Calculated properties

r²SCAN+rVV10 run on F-terminated bixbyite In2O3(111) (3.4 F nm⁻²), top In atom (originally bonded to 3 O and 3 F) carrying 1 acac (the surface has 1 F fewer), simulation cell with a 1.78 nm² cross-section parallel to the surface (remark: a state may be metastable) finished: Bader charge q of the indium atom = 2.01 e, Q_Bader(ligands, total) = -0.68 e, Δz(In), outward positive = 0.03 Å, shortest indium–surface bond length = 2.09 Å, remaining surface coordination of the In atom, ligands excluded = 5
r²SCAN+rVV10 run on InF3(01-12) facet, top In atom (originally bonded to 6 F) carrying 2 Cl (the surface has 2 F fewer), simulation cell with a 1.17 nm² cross-section parallel to the surface (remark: a state may be metastable) finished: Bader charge q of the indium atom = 2.08 e, Q_Bader(ligands, total) = -1.12 e, Δz(In), outward positive = 0.06 Å, shortest indium–surface bond length = 2.07 Å, remaining surface coordination of the In atom, ligands excluded = 4